{"compound": "V3La2N", "space_group": "P4/nmm, tetragonal", "system": "no spin", "method": "r²SCAN", "mass density [g/cm³]": 5.77, "cohesive energy (E_coh) [eV atom⁻¹]": 4.79, "density of states at the Fermi energy [per eV per atom]": 1.343}
{"compound": "MnMgCaP2", "space_group": "P3m1, trigonal", "method": "r²SCAN", "mean atomic volume [Å^3/atom]": 21}
{"compound": "orthorhombic TcSrO3", "system": "u: 4.0, j: 0.53, double counting: following, bands: r2scan, kelvin: 600", "method": "r²SCAN+DMFT at 600 K with U = 4 eV and J = 0.53 eV", "spectral weight on magnetic ions normalised to the total at the poorer edge of the DMFT energy gap, assigned 0 if there is no gap or a broad band sets it [%]": 72}
{"compound": "Mn2AcP2", "space_group": "I4/mmm, tetragonal", "method": "r²SCAN", "mass density [g/cm³]": 6.75, "energy relative to the most stable decomposition products [meV/atom]": -2, "cohesive energy (E_coh) [eV atom⁻¹]": 4.38, "density of states at the Fermi energy [per eV per atom]": 0.46}
{"compound": "GaV2Nb", "space_group": "P42/mmc, tetragonal", "system": "double counting: fixed, bands: r2scan, kelvin: 600", "method": "r²SCAN+DMFT at 600 K with a fixed double counting, paramagnetic", "DMFT gap in the paramagnetic phase [eV]": 0.0, "mass enhancement m*/m from DFT+DMFT": 1.39, "electronic specific heat coefficient γ per formula unit from dynamical mean-field theory [mJ/(mol K²)]": 21.9, "largest long-lived local moment of the paramagnet along a single axis from dynamical mean-field theory [μ_B]": 0.50, "maximum root-mean-square z component of the instantaneous local moment in DMFT [μ_B]": 1.92}
{"compound": "Ir3Fe", "space_group": "P63/mmc, hexagonal", "method": "r²SCAN", "magnetization M [Bohr magnetons per atom]": 0.0}
{"compound": "ZrFeAl4", "space_group": "P4/mmm", "method": "derived from the RPA on the volume (on r²SCAN's orbitals)", "density calculated in the random-phase approximation [g/cm³]": 4.43}
{"compound": "Th3Ga2S2", "space_group": "Immm", "method": "r²SCAN", "mass density [g/cm³]": 8.40, "energy relative to the most stable decomposition products [meV/atom]": 286, "cohesive energy (E_coh) [eV atom⁻¹]": 5.40, "density of states at the Fermi energy [per eV per atom]": 0.56}
{"compound": "As2TeSeS", "space_group": "P21/c, monoclinic", "method": "HSE06", "calculated band gap [eV]": 1.6}
{"compound": "CaSrSi2F12", "space_group": "P-42m, tetragonal", "method": "r²SCAN", "mass density [g/cm³]": 3.59, "energy relative to the most stable decomposition products [meV/atom]": 32, "cohesive energy (E_coh) [eV atom⁻¹]": 5.21}
{"compound": "tetragonal TlInSe2", "space_group": "I4/mcm", "method": "optB86b-vdW", "E_f [eV atom⁻¹]": -0.5}
{"compound": "Rh4GaFeCu4O11", "space_group": "P3m1, trigonal", "method": "r²SCAN+U", "G [GPa]": 50, "Young's modulus [GPa]": 137}
{"compound": "Ba3CS", "space_group": "P-1", "method": "r²SCAN", "E_f [eV atom⁻¹]": -1.0}
{"compound": "RuScBiKO6", "space_group": "R3, rhombohedral", "method": "HSE06", "magnetization M [Bohr magnetons per atom]": 0.0}
{"compound": "W2MnBa4LiO12", "space_group": "P3m1, trigonal", "method": "r²SCAN+U", "mean atomic volume [Å^3/atom]": 14}
{"compound": "ZrZn2GeN4", "space_group": "Cm, monoclinic", "method": "r²SCAN", "mean atomic volume [Å^3/atom]": 12}